crystal, functional, remark, formation energy [eV/atom]
glassy Ge₁₄As₂₇Te₄₈.₄Se₁₀.₆, r2SCAN+D3, a learned potential made the glass, 0.0589
glassy Ge₂₂Si₁₂Te₆₆, r2SCAN+D3, a learned potential made the glass, 0.0378
glassy Ge₁₈Si₁₅As₁₆Te₄₁.₈Se₉.₂, r2SCAN+D3, a learned potential made the glass, 0.0107
glassy 40.3Al₂O₃·50.7SiO₂·9Y₂O₃, r²SCAN, a learned potential made the glass, -3.126
glassy Si₆As₉S₈₅, r2SCAN+D3, a learned potential made the glass, -0.0786
glassy 81.7SiO₂·7.5Sc₂O₃·10.8MgO, r²SCAN, a learned potential made the glass, -2.996
amorphous Ge28As27S45, r2SCAN+D3, a learned potential made the glass, -0.125
glassy Ge₄₀Te₄₉.₂Se₁₀.₈, r2SCAN+D3, a learned potential made the glass, 0.00948
glassy Si₀.₉Mg₀.₁O₁.₇₃₄N₀.₁₁₁, r²SCAN, a learned potential made the glass, -2.782
glassy Si₀.₅₂Sc₀.₂₃Al₀.₁₅La₀.₁O₁.₂₅₈N₀.₃₃₄, r²SCAN, a learned potential made the glass, -2.78